{"compound": "Si2CN4", "space_group": "Aea2", "system": "Sr dopant on a Si site (SrSi)", "method": "DD-RSH-CAM", "no-phonon line energy for electron trapping by the defect in charge state -1 [eV]": 4.55, "E_rel (e⁻ capture at q = -1) [eV]": 1.25, "mean phonon energy ħω for electron capture at q = -1 [meV]": 100, "classical barrier for nonradiative electron capture in the -1 charge state [eV]": 2.19, "vertical emission energy for radiative electron capture by the -1 state [eV]": 3.30, "full width at half maximum of the emission band at room temperature for electron capture at charge -1 [eV]": 0.85}
{"compound": "amorphous In2O3 (a-In2O3)", "system": "O atom (bonded to 4 In; 2.73 Å from the defect) at an O vacancy holding one H (charge +1; as H on metal; the missing O was bonded to 4 In; nearest metals In at 1.9 Å, In at 2.2 Å, In at 2.2 Å, In at 2.7 Å and In at 3.4 Å)", "method": "r²SCAN", "remark": "not checked against measurements; a learned potential made the glass; without the cell's charged background, about 0.2 eV higher per unit of positive charge; with the core hole its sign may differ", "initial-state oxygen 1s core-electron binding energy minus its mean value in the film without defects [eV]": 0.65, "change in the atom's initial-state O 1s binding energy on introducing the defect [eV]": 0.11}
{"compound": "a single Hf adatom on Fe(100)", "method": "RPBE", "remark": "the same calculation in r2SCAN+rVV10 missed its lab check on barriers", "surface exchange barrier [eV]": 0.715}
{"compound": "amorphous Ga-Zn oxide (Ga:Zn = 1:2)", "system": "Zn atom (bonded to 4 O; 3.54 Å from the defect) at interstitial H (charge -1; as a hydroxyl; nearest metals Zn at 2.3 Å, Zn at 2.4 Å, Zn at 2.6 Å, Zn at 2.7 Å and Ga at 3.0 Å)", "method": "LAK on r²SCAN geometries", "remark": "such values missed their lab check; a learned potential made the glass; metals trap two of the electrons, and in HSE06 such forms are almost never as stable as charge +1; includes a lasting rearrangement of the glass", "C_Q (e²qQ/h) of ⁶⁷Zn [MHz]": 23.5}
{"compound": "polar o-Hf0.25Zr0.75O2 with 6.25% of the cations replaced by Mg and 3.12% of the O sites left vacant as compensation", "system": "relaxed lattice parameters and positions (zero stress), one Zr23Hf7Mg2O62 SQS, no configurational averaging", "method": "PBEsol", "remark": "not checked against measurements", "B_VRH [GPa]": 200, "Hill-averaged shear modulus [GPa]": 91}
{"compound": "splitting of surface-bound Si3H8 into adsorbed SiH3SiHSiH3 and one hydrogen adatom on the silicon-terminated (10-12) face of NbSi2 precovered with 16.3 fluorine atoms per square nanometer", "system": "surface cell area 1.53 nm²", "method": "harmonic transition-state theory on rev-vdW-DF2", "remark": "this method missed its lab check on clean surfaces' barriers; the layer has a lower arrangement that the search missed; the surface itself rearranges; counts from the reactant's rearranged layer; may include a further rebuilding of the surface", "base-10 logarithm of the reaction probability per incident gas molecule at 300 °C, if not blocked by the layer": -10.0}
{"compound": "β-Si3N4", "space_group": "P63/m", "system": "pair made of a Hf dopant on a Si site and antisite Si on the N sublattice (HfSi–SiN), charge 0, spin 1/2, on the N site with 3 Si at a mean 1.74 Å, about C1 symmetry, nucleus: Si with 4 N at 1.71 to 1.73 Å, 5.14 Å from the atom with the most spin", "method": "r²SCAN on HSE06 geometries", "remark": "the isotropic part lacks core polarization", "isotropic hyperfine interaction with the ²⁹Si nucleus [MHz]": -12.4, "²⁹Si dipolar hyperfine coupling T (A∥ = a_iso + 2T) [MHz]": -0.93}
{"compound": "hydroxylated monoclinic HfO2(001), with 7.6 bridging OH per nm², after adding 7.6 HF per nm²", "system": "one impact of a neutral 50 eV Ar atom, incident along the normal, aimed at a point 0.1 Å from the highest Hf atom, on a line that passes 0.70 Å from F at the top and 1.99 Å from H at the top, slab at 0 K, depths below the host's highest atom, negative above it", "method": "r²SCAN molecular dynamics", "remark": "the total energy wasn't well conserved; one trajectory, not a mean", "substrate kinetic energy E_k at 174.6 fs [eV]": 14.02, "substrate kinetic energy E_k at 376.8 fs [eV]": 10.03}
{"compound": "wurtzite ZnS with Cd on 4.17% of the cation sites", "system": "stress-free, one quasi-random Zn46Cd2S48 cell", "method": "PBEsol", "remark": "not checked against measurements", "longitudinal wave velocity along the c axis at constant electric displacement [km/s]": 5.88}
{"compound": "Rh(111) surface carrying 4.0 adsorbed oxygen atoms per nm², with no termination before adsorption", "system": "reaction H2O(g) → O(surface) + H2(g), 0.75 nm² surface cell", "method": "r²SCAN+rVV10", "remark": "this method missed its lab check; r2SCAN+rVV10's magnetism here may be an artefact", "mean differential reaction energy over the range from zero to this coverage [eV]": 0.21}
{"compound": "reaction Al(N(CH3)2)I* → AlI* + N(CH3)2* on Al/Cu-terminated η2-CuAl(001) (axes b < c < a)", "method": "harmonic transition-state theory on optB88-vdW//rev-vdW-DF2", "remark": "the same calculation in rev-vdW-DF2 missed its lab check on barriers; a lower path, on which other bonds change too, may exist", "log10 k_fwd (s⁻¹) at 200 °C": 1.8, "log10 k_fwd (s⁻¹) at 300 °C": 3.9, "log10 k_fwd (s⁻¹) at 400 °C": 5.4, "log10(k_rev/s⁻¹) at 300 °C, per site at unit coverages": 7.5}
{"compound": "F on O's site in amorphous In-Zn oxide (In:Zn = 1:1)", "system": "at an O site originally bonded to Zn at 1.97 Å, In at 2.17 Å, In at 2.17 Å, In at 2.22 Å, Fermi level at the conduction band minimum, against ½F2 and ½O2", "method": "HSE06 (relaxed in HSE06)", "remark": "a learned potential made the glass; not checked against measurements; one site in one model", "E^f (q = +1) [eV]": -1.93}
{"compound": "bond scission in HCOOH* to give HCO* and OH* on Ir(111) with a pre-existing CO adlayer of density 3.9 nm⁻²", "system": "surface cell area 1.03 nm²", "method": "harmonic transition-state theory on RPBE//rev-vdW-DF2", "log10(k_rev/s⁻¹) at 300 °C, per site at unit coverages": 10.2}
{"compound": "RuSi", "space_group": "Pm-3m", "system": "Cu diffusion by exchange with a vacancy, substituting for Si, as a complex with a vacant Si site", "method": "optB86b-vdW on r²SCAN geometries", "remark": "not checked against measurements; may not be converged with the cell's size", "binding energy of the solute–vacancy pair (positive values mean binding) [eV]": -0.23}
{"compound": "LaCu2Si2", "space_group": "I4/mmm", "system": "orientation-averaged, single crystal, diffuse surface scattering (p = 0)", "method": "r²SCAN + SOC + a Boltzmann size-effect model", "remark": "not checked against measurements; its bulk resistivity comes from a calculation that missed its lab check", "resistivity of a 5 nm wide square wire at 295 K [micro-ohm cm]": 42.5, "resistivity of a 10 nm wide square wire at 295 K [micro-ohm cm]": 27.6, "resistivity of a 20 nm wide square wire at 295 K [micro-ohm cm]": 20.0, "resistivity of a 50 nm wide square wire at 295 K [micro-ohm cm]": 15.5}
{"compound": "initially bare α-Al2O3(0001), after replacing 5.1 O per nm² by 2 Cl each", "system": "reaction O(surface) + 2 HCl(g) → 2 Cl(surface) + H2O(g), 1.37 nm² cell", "method": "rev-vdW-DF2//r²SCAN+rVV10", "remark": "not checked against measurements; a rebuilt layer, which a real surface needn't reach", "ΔE_r averaged over the coverage interval starting at 2.9 nm⁻² and ending at this coverage [eV]": 0.19}
{"compound": "Ge(100)-(2×1), with one H on each dimer atom, after adsorbing 3.1 O per nm²", "system": "1.28 nm² cell", "method": "r²SCAN+rVV10", "remark": "a rebuilt layer, which a real surface needn't reach", "Q_Bader (mean, before modification) of surface Ge that ends up bonded to 2 added O [e]": 0.31, "mean Bader charge of surface Ge bonded to 2 added O, after modification [e]": 1.23, "⟨d(Ge–Ge)⟩ of the intact back bonds before modification for surface Ge bonded to 2 of the added O atoms [Å]": 2.447, "mean Ge–Ge back-bond length after modification, intact back bonds of surface Ge bonded to 2 added O [Å]": 2.447}
{"compound": "scission of Ti(CH3)Cl3* into TiCl3* and CH3* on Si-terminated TiSi2 (111) in the C54 structure, precovered with 17.6 H atoms per nm²", "system": "surface cell area 1.36 nm²", "method": "harmonic transition-state theory on r²SCAN+rVV10//rev-vdW-DF2", "remark": "the same calculation in rev-vdW-DF2 missed its lab check on clean surfaces' barriers; the layer has a lower arrangement that the search missed; the barrier may be far too high, as the path may not begin at the reactant's lowest pose; the surface itself rearranges; the layer rearranges into a higher form than its reference, and a lower one may exist; the search may have missed a lower arrangement of the layer; may include a further rebuilding of the surface; only an estimate, as no saddle converged; may be too fast, as any rise to the separated fragments isn't counted", "base-10 logarithm of the reaction probability per incident gas molecule at 300 °C, if not blocked by the layer": -7.0}
{"compound": "Si3H8 adsorbate on Si-terminated Mo3Si(110) bearing 5.9 I atoms nm⁻²", "system": "surface cell area 1.35 nm²", "method": "RPBE//rev-vdW-DF2", "remark": "a rough estimate, and no saddle", "E_barrier for adlayer penetration, from the gas phase [eV]": 2.30}
{"compound": "amorphous In-Ga-Zn oxide (In:Ga:Zn = 3:2:1)", "system": "O atom (bonded to 2 In and 2 Zn; 3.87 Å from the defect) at an O vacancy (charge +2; the missing O was bonded to 1 In, 1 Ga and 1 Zn; nearest metals In at 2.2 Å, Ga at 2.5 Å, Zn at 2.7 Å, Zn at 2.7 Å and In at 3.5 Å)", "method": "r²SCAN", "remark": "not checked against measurements; a learned potential made the glass; without the cell's charged background, about 0.2 eV higher per unit of positive charge; with the core hole its sign may differ", "initial-state oxygen 1s core-electron binding energy minus its mean value in the film without defects [eV]": 0.09, "change in the atom's initial-state O 1s binding energy on introducing the defect [eV]": 0.01}
{"compound": "carbon diffusion along the Σ5 (210)[001] symmetric tilt grain boundary in fcc gold", "method": "PBEsol", "remark": "the same calculation in r2SCAN missed its lab check", "Q = E_f + E_m along [001] (E_f = 0 if no defect must form) [eV]": 0.31, "Q = E_f + E_m along [1-20] (E_f = 0 if no defect must form) [eV]": 0.41, "activation energy in the easiest direction minus the bulk value [eV]": -0.21, "lowest grain-boundary diffusion activation energy relative to bulk, including the segregation energy [eV]": -1.05}
{"compound": "NiSi2", "space_group": "Fm-3m", "system": "Nb dopant on a Ni site (NbNi)", "method": "RPBE on r²SCAN geometries", "remark": "not checked against measurements", "defect formation energy of dissolved Nb, chemical potentials fixed by bulk Nb and bulk Ni [eV]": 2.56}
{"compound": "amorphous LaAlO3", "system": "one Kr atom, at one cell's bottleneck, in a ring of 1 Al, 4 La and 5 O atoms, centred 1.32 Å from the nearest atom of the undisturbed glass, closest contact Kr to O 2.73 Å", "method": "transition-state theory on r²SCAN+rVV10", "remark": "not checked against measurements; a learned potential made the glass; bonds of the glass change; a lower path may be missing; uncertain by an order of magnitude or more; a real film may be far more permeable", "decimal logarithm of the permeability P (mol m⁻¹ s⁻¹ Pa⁻¹) of that simulation cell in the dilute-gas limit at 25 °C": -95.3, "decimal logarithm of the permeability P (mol m⁻¹ s⁻¹ Pa⁻¹) of that simulation cell in the dilute-gas limit at 200 °C": -65.3, "decimal logarithm of the permeability P (mol m⁻¹ s⁻¹ Pa⁻¹) of that simulation cell in the dilute-gas limit at 400 °C": -50.1}
{"compound": "amorphous In-Zn-O with In:Zn = 1:2", "system": "In atom (bonded to 5 O at 2.07 to 2.31 Å), defect-free, melt-quenched sample 6", "method": "r²SCAN with semicore states", "remark": "such values missed their lab check, which had only other elements; a learned potential made the glass; the sign means little, as η is near 1", "¹¹⁵In nuclear quadrupole coupling constant (C_Q) [MHz]": 219}